rhombohedral BaIrCu2 in R-3m, #166; DFT-r2SCAN; average Bader volume of Ba 27.9 Å3; average Bader volume of Ir 27.3 Å3; average Bader volume of Cu 15.5 Å3
monoclinic Ba6Rh2As in C2/m, #12; r2SCAN+rVV10; worst-axis ρ0λ 123 ×10⁻¹⁶ Ω m²; charge-current spin polarization Pj 2 %